At the r2SCAN+rVV10 level, Ru interstitial inside the layer of free-standing monolayer 2H-WSe₂ (remark: the same atoms are lower as another defect; not checked against measurements) shows a ΔHf for q = 0 with hcp Ru as the reservoir of 4.79 eV.
At the HSE06 hybrid DFT level, Sn_W + H adatom pair in a suspended 2H-WS₂ monolayer (remark: the same atoms are lower as another defect; a lower bound, as the guest's own compounds aren't counted; not checked against measurements) shows a neutral-state formation energy at the W-rich extreme, with the chemical potentials of Sn and H from α-Sn and H₂ gas, respectively of 5.89 eV and a neutral-state formation energy at the S-rich extreme, with the chemical potentials of Sn and H from α-Sn and H₂ gas, respectively of 3.15 eV.